Within transition-state theory on HSE06-D3(BJ)//r²SCAN+rVV10, the etch step (*Si)2(*SiH)SiH + HCl(g) → (*Si)(*SiH)SiHCl + *SiH (HCl breaking the Si-Si back bond; biaxially strained by +2%) on Si(100)-(2×1):H with one H per dimer atom (supercell cross-section 1.23 nm²) (remark: r2SCAN+rVV10 missed its lab check on barriers) is found to have a log10 of the rate of crossing the barrier in s⁻¹ (from the gas at 1 Torr, per free site, 25 °C) of -15.3, a log10 of the rate of crossing the barrier in s⁻¹ (from the gas at 1 Torr, per free site, 250 °C) of -7.4, a log10 of the rate of crossing the barrier in s⁻¹ (from the gas at 1 Torr, per free site, 600 °C) of -3.0, a log10 of the rate constant of crossing the barrier in s⁻¹ (from the adsorbed state, 25 °C) of -9.8 and a log10 of the rate constant of crossing the barrier in s⁻¹ (from the adsorbed state, 250 °C) of -0.5. The etch step (*O)2Si(OH)2 + H2O(g) → (*O)Si(OH)3 + *OH (H2O breaking the Si-O back bond; once the site has reacted with 1 H2O) on a-SiO₂ (4.1 OH/nm²) (initial coordination shell of the reacting Si: 4 O at 1.61, 1.63, 1.63 and 1.63 Å, scissile bond 1.63 Å, supercell area 1.45 nm²) was studied in transition-state theory on r²SCAN+rVV10 (remark: this method missed its lab check on barriers; one patch of a glass that a learned potential made; one site of one small amorphous model; the surface is metastable, as it has a lower form), where its log10 of the rate of crossing the barrier in s⁻¹ (from the gas at 1 Torr, per free site, 250 °C) equals -6.9, its log10 of the rate of crossing the barrier in s⁻¹ (from the gas at 1 Torr, per free site, 600 °C) equals -3.4, its log10 of the rate constant of crossing the barrier in s⁻¹ (from the adsorbed state, 25 °C) equals -14.0, its log10 of the rate constant of crossing the barrier in s⁻¹ (from the adsorbed state, 250 °C) equals -2.9 and its log10 of the rate constant of crossing the barrier in s⁻¹ (from the adsorbed state, 600 °C) equals 3.0.